DFT results

MgCoF4 (space group Cmmm, no. 65) (under +1% of biaxial strain in the (001) plane ({001} on the underlying tetragonal axes)) was studied in PBEsol+SOC, where its highest spin moment of any atom equals 2.682 μ_B and its maximum magnitude of the site-projected orbital moment equals 0.247 μ_B. Within r2SCAN+rVV10, Ba3NiO4 (space group R-3c, no. 167) is found to have a highest spin moment of any atom of 1.369 μ_B. Within r2SCAN, the (001) facet of RbTiSe2 (space group C2/c, no. 15) (8.3 Å film) is found to have a highest spin moment of any atom of 0.841 μ_B. Within HSE06, Fe-site Rh in K3NaFe2O8 (space group P-3m1, no. 164) (1 in 6) is found to have a highest spin moment of any atom of 1.496 μ_B. BaV2F6 (space group P-31m, no. 162) was studied in r2SCAN (remark: not the ground state), where its highest spin moment of any atom equals 2.437 μ_B. The (010) facet of NaNiO2 (space group P21/c, no. 14) (6.0 Å film) was studied in HSE06, where its highest spin moment of any atom equals 1.604 μ_B. Within r2SCAN, Si-site vanadium (site 5 of 5) in 15R-SiC (1 in 35) (remark: doubtful: the run may have ended in a false, metastable or unconverged electronic or spin state) is found to have a highest spin moment of any atom of 0.839 μ_B. Within HSE06, Fe5Co7 (space group P3m1, no. 156) is found to have a highest spin moment of any atom of 3.049 μ_B. LaScFe2O6 (space group R3) was studied in r2SCAN+rVV10, where its highest spin moment of any atom equals 4.022 μ_B. Within r2SCAN, FrNiBr3 (space group P63/mmc) is found to have a highest spin moment of any atom of 1.551 μ_B. InMnVF6 (space group P312, no. 149) was studied in r2SCAN+rVV10, where its highest spin moment of any atom equals 4.411 μ_B. Within ωB97X, Co substituting for Al in AgCdAlTe3 (space group Cm) (1 in 6) is found to have a highest spin moment of any atom of 2.468 μ_B.